Calculated properties

r2SCAN+rVV10 gives Mo(C$_{6}$H$_{6}$)$_{2}$ on O-terminated TiN(111), with 1 ML O in the next-layer N sites and 1/3 of the O atoms capped by H (undissociated, 1.08 molecules/nm²) (remark: an idealized termination) an E$_{def}$,surf of 0.02 eV, a ΔE$_{def}$ of the adsorbate of 0.02 eV, an interaction energy of the deformed adsorbate and surface of -1.02 eV and a non-local dispersion part of the adsorption energy of -0.57 eV.

r2SCAN+rVV10 gives the reaction O-H* + Hf(NMe2)4 → O-Hf(NMe2)3* + HNMe2 (first ligand exchange) on hydroxylated hexagonal La$_{2}$O$_{3}$(0001) with a surface OH concentration of 10.0 × 10¹⁴ cm⁻² (slab model with a 1.20 nm² lateral cell) a net charge of the reacting Hf atom from Bader analysis of the transition state of 2.58 e and a net charge of the reacting N atom from Bader analysis of the transition state of -1.19 e.

DLPNO-CCSD(T)/CBS//B3LYP-D4 plus ωB97M-V/SMD solvation with no outer waters gives the reaction of [Si(H$_{2}$SiO$_{4}$)(OH)$_{3}$]⁻ with H$_{4}$SiO$_{4}$ in water to give [Si(H$_{2}$SiO$_{4}$)(H$_{3}$SiO$_{4}$)(OH)$_{2}$]⁻ and H$_{2}$O (ligand, in any protonation state: silicate) (remark: not checked against measurements, and ωB97M-V/SMD's mean absolute error on binding constants is 8.1 log units) a logarithm of the equilibrium constant (log_10 K) at 25 °C of 4.5.

HSE06 + transition-state theory with r2SCAN prefactors predicts that hydrogen interstitial (H_i) in amorphous Ga-Zn oxide with Ga:Zn = 1:2 (site average) (remark: a learned potential made the glass; not checked against measurements) has a log10 proton hopping rate [s⁻¹], lowest-E$_{a}$ jump to a neighboring O, charge +1, 100 °C of 6.0, a log10 proton hopping rate [s⁻¹], lowest-E$_{a}$ jump to a neighboring O, charge +1, 250 °C of 8.0 and a log10 proton hopping rate [s⁻¹], lowest-E$_{a}$ jump to a neighboring O, charge +1, 400 °C of 9.1.

HSE06-D3(BJ)//r2SCAN+rVV10 gives the etch step (*Si)3Si(NH2) + HCl(g) → (*Si)2SiCl(NH2) + *SiH (HCl breaking the Si-Si back bond) on hydrogen-terminated silicon (111) with one Si-H bond per top-layer atom (simulation box with 1.15 nm² in-plane area) (remark: r2SCAN+rVV10 missed its lab check on barriers; a lower path may exist) a ΔE‡ relative to the adsorbed reactants of 1.78 eV, a transition-state energy relative to the separated reactants of 1.39 eV and a reverse barrier height of 1.30 eV.

r2SCAN+rVV10 gives the SiF$_{2}$/RuAl(110) adsorption system with a bare substrate (undissociated, 1.00 molecules/nm²) a d$_{min}$(Si_ads-Ru_surf) of 2.36 Å and a largest adsorption-induced change in Si-F bond length of 0.008 Å.

LAK on r2SCAN geometries predicts that an O atom (bonded to 3 In; 3.00 Å from the defect) (the higher in coupling of 2 such) at an O vacancy (charge 0; the missing O was bonded to 3 In and 1 Zn; nearest metals Zn at 1.6 Å, In at 2.0 Å, In at 2.2 Å, In at 2.4 Å and In at 3.6 Å) in amorphous In-Ga-Zn oxide (In:Ga:Zn = 5:1:3) (remark: such values missed their lab check; a learned potential made the glass; it may ionize in a larger cell) has a C_Q(¹⁷O) of 4.25 MHz.

rev-vdW-DF2//r2SCAN+rVV10 predicts that the reaction HfCl4 → HfCl3* + Cl* at a full inhibitor layer of benzotriazole (bound by benzotriazole → C6H4N3* + ½ H2; 4.7 per nm²), less one molecule per cell, on clean Cu(111) (1.48 nm² of surface per supercell) (remark: not checked against measurements; the inhibitors move aside, over an unknown barrier) has a transition-state energy relative to the separated reactants of 0.15 eV, a transition-state energy relative to the adsorbed state of 1.23 eV, a ΔE$_{TS}$ = E$_{TS}$(with inhibitor) − E$_{TS}$(without inhibitor), best site on each surface of 0.79 eV and a ΔE, separated reactants → adsorbed products of -0.01 eV.

HSE06 on r2SCAN geometries predicts that an O atom (bonded to 1 In, 1 Ga and 2 Zn; 3.41 Å from the defect) at interstitial H (charge -1; as H on metal; nearest metals Zn at 1.7 Å, In at 1.8 Å, Ga at 2.5 Å, Zn at 3.3 Å and Zn at 3.3 Å) in amorphous InGaZnO4 (cooled at 270 K/ps) (remark: such values missed their lab check; a learned potential made the glass; usually not the lowest form at this charge) has a C_Q(¹⁷O) of -3.99 MHz.

LC-ωPBE-D3(BJ)/SMD//B3LYP-D4 predicts that the aqueous cleavage of the Si-O bond of SiF3-OSi(OH)3 (a cluster model of SiO2) by HF2⁻ (3 further explicit waters, etchant at 1 mol/L, associative path) (remark: this method missed its lab check) has a G(reactant complex) − G(separated reactants) at 25 °C of 6.0 kJ mol⁻¹, a G$_{rel}$ of the Si–F bond-forming, H-transfer transition state TS1 (25 °C, zero at separated reactants) of 15.4 kJ mol⁻¹, a Gibbs free energy of the first intermediate (adduct) relative to the separated reactants at 25 °C of -29.8 kJ mol⁻¹, a free energy of the Si–F bond-forming/H-transfer transition state TS2 at 25 °C relative to the reactants at infinite separation of 0.4 kJ mol⁻¹, a G$_{rel}$ of intermediate 2 (adduct, 25 °C, reference: reactants at infinite separation) of -22.8 kJ mol⁻¹ and a free energy of adduct intermediate IM3 with respect to the isolated reactants at 25 °C of -38.2 kJ mol⁻¹.

HSE06 ΔSCF on r2SCAN geometries gives a Ga atom (neighbours O at 1.90, 1.91, 1.98, 2.00, 2.14 and 2.33 Å; nearest metal Ga at 2.99 Å) in In-Ga-O in the amorphous phase (In:Ga at. ratio 1:2) (non-defective cell, melt-quench realization 2) (remark: not checked against measurements; a learned potential made the glass) a Ga 2p binding energy relative to the average for gallium in the defect-free film of -0.13 eV.

ωB97M-V//ωB97X-D3(BJ) predicts that the gas-phase dissociation Sb(SiH3)⁻ → Sb + SiH3⁻ (remark: not checked against measurements) has a dissociation energy at 0 K of 2.46 eV.

PBEsol gives Th at the coherent interface of Ir(111) with Ru(0001) (one solute atom per 0.77 nm², matched at 1:1 surface cells, rotated by 0°, Ru strained by 0.5% and 0.5%) (remark: the same calculation in r2SCAN missed its lab check; an idealized interface, with no sites tried inside the Ru; the conductor would break within itself first) an effect of solute on work of separation, per solute atom, Rice-Wang (positive = cohesion-enhancing, negative = embrittling), Ru-side fracture surface carrying the solute of -2.59 eV.

r2SCAN+rVV10 gives the band of the Si-N stretch of NH2 bonded to Si (mixed with the motion of the slab's own bonds; 2 modes per cell) at the reacting site after the step N-H* + MoCl5 → N-MoCl4* + HCl on β-phase Si$_{3}$N$_{4}$ (0001) surface with areal densities of 6.0 NH$_{2}$/nm² and 6.0 NH/nm² (computational cell 1.5 nm² in area) (remark: the product may have lower forms) an average bond length for the stretching mode of 1.711 Å, a longitudinal interatomic force constant (Cartesian IFC) of the bond of 21.9 eV/Å² and a proportion of the band due to the named motion of 55 %.

r2SCAN+rVV10 on rescaled rev-vdW-DF2 geometries predicts that a single tungsten solute atom on a substitutional site 2.2 Å below the (111) surface of rhodium (remark: the same calculation in rev-vdW-DF2 missed its lab check on pure metals; the slab may have a lower magnetic state) has an E$_{sub}$ (W replacing Rh, solid W and Rh as references) of -1.61 eV and an impurity segregation energy, E(this site) − E(same site type 4.3 Å deep) of -0.53 eV.

r2SCAN predicts that an O atom (bonded to 4 Zn; 3.02 Å from the defect) at an O vacancy holding one H (charge -1; as H on metal; the missing O was bonded to 2 Ga and 1 Zn; nearest metals Ga at 1.7 Å, Zn at 1.8 Å, Ga at 2.5 Å, Zn at 3.1 Å and Zn at 3.3 Å) in Ga-Zn-O in the amorphous phase (Ga:Zn at. ratio 1:5) (remark: not checked against measurements; a learned potential made the glass; metals trap two of the electrons, and in HSE06 such forms are almost never as stable as charge +1; without the cell's charged background, about 0.2 eV higher per unit of positive charge; with the core hole its sign may differ) has an initial-state O 1s core-level binding energy shift relative to the O average in the defect-free film of -0.56 eV and an O 1s binding energy shift in the initial-state approximation, relative to the same atom without the defect of -0.33 eV.

HSE06 on r2SCAN geometries gives an Al atom inserted into amorphous SiBCN containing 8% H (q = +1 e, averaged over the simulation cells) (remark: not checked against measurements; the glass is a bond-switching model; the guest binds to a flaw of the glass in some cells; a lower path may be missing) an energy barrier to migrate 10 Å from the most stable site of 5.05 eV.

HSE06 predicts that F incorporated on the O sublattice complexed with an O-site vacancy in monoclinic HfO$_{2}$ (on O bonded to 4 Hf at 2.20 Å on average and O bonded to 3 Hf at 2.08 Å on average, magnetization 0 μB per cell at charge -1 and 1 μB per cell at charge -2) (remark: a lower electronic state was found; the host also self-traps holes; such energies were too low in their lab check) has a vertical emission energy for radiative capture of a hole by the defect in charge state -2 of 4.83 eV.

binary-encounter-Bethe (BEB) theory on Hartree-Fock orbitals with an ωB97M-V threshold predicts that gaseous ScCl2(NEtMe) (name: dichloro(ethylmethylamido)scandium) (remark: not checked against measurements; Hartree-Fock's electronic state may differ from DFT's) has a σ$_{ion}$ (total, electron impact, 10 eV) of 0.191 Å², a σ$_{ion}$ (total, electron impact, 12 eV) of 0.504 Å², a σ$_{ion}$ (total, electron impact, 15 eV) of 2.48 Å², a σ$_{ion}$ (total, electron impact, 20 eV) of 6.97 Å², a σ$_{ion}$ (total, electron impact, 30 eV) of 13.2 Å² and a σ$_{ion}$ (total, electron impact, 50 eV) of 18.3 Å².

B2GP-PLYP-D3(BJ)//ωB97X-D3(BJ) predicts that the gas-phase dissociation Si(nPr)F2 → Si(nPr)F + F (remark: not checked against measurements) has a bond dissociation energy (BDE) at 0 K of 5.21 eV.

B3LYP-D4/C-PCM gives GeH$_{2}$(GeH$_{3}$)-H oxidation at the Ge-H bond (Ge cluster model, oxidant: H$_{2}$O$_{2}$, solvent: water) (extra explicit H2O: 3, etchant: 1 mol/L, mechanism: one-step oxidation) (remark: this method missed its lab check; B3LYP-D4 and ωB97M-V disagree, so the saddle may be misplaced; ωB97M-V's barriers for Ge and SiGe are far above those from measured etch rates) a ΔG at 25 °C from the lower to the upper of the two points defining the ωB97M-V barrier of 121.8 kJ mol⁻¹.

RPBE//rev-vdW-DF2 gives N(CH$_{3}$)$_{2}$* + O* -> CH$_{3}$NCH$_{2}$* + OH* on W (110) (remark: not checked against measurements) a reaction energy E$_{rxn}$, non-interacting separate adsorbates of 0.44 eV.

r2SCAN+rVV10 gives free-standing monolayer 1H-MoTe2 with O in place of one Te of the upper face (in a periodic sheet of 63 atoms) a highest filled level relative to the vacuum (upper face) of -5.13 eV and a lowest empty level relative to the vacuum (upper face) of -4.00 eV.

RPBE on rescaled rev-vdW-DF2 geometries gives a single In-for-Al substitution in the terminating Al plane of Al$_{3}$Ti(110) (remark: the same calculation in rev-vdW-DF2 missed its lab check on pure metals) a substitution energy of In for Al (In referenced to gas-phase InH$_{3}$ minus 3/2 H$_{2}$, Al to solid Al) of -1.73 eV and an impurity segregation energy, E(this site) − E(same site type 5.4 Å deep) of -0.87 eV.